Within SCAN, a neutral interstitial He atom in Rb₂Mg₃GeP₄ in C222, #21 (vs. pure elements, 30 atoms/cell) (remark: doubtful: it includes the strain energy of another functional's geometry) is found to have a defect formation energy of 0.44 eV.
Neutral Zn on the Bi site (4-fold site) in Ca-Mg-Zn-Bi compound Ca₂MgZnBi₄ in I4̄m2, #119 (vs. pure elements, 32 atoms/cell) was studied in HSE06 (remark: doubtful: it includes the strain energy of another functional's geometry), where its defect formation energy equals 2.00 eV.
Within HSE06, neutral As on the Sb site (site 2 of 2) in ordered AlAs₀.₇₅Sb₀.₂₅ in P3m1, #156 (vs. pure elements, 64 atoms/cell) (remark: doubtful: it includes the strain energy of another functional's geometry) is found to have a defect formation energy of -0.91 eV.
Within GAM, a neutral Ge vacancy (site 8 of 13) in SnGe13 in Cm (42-atom cell, Ge-rich) (remark: doubtful: it includes the strain energy of another functional's geometry) is found to have a defect formation energy of 1.70 eV.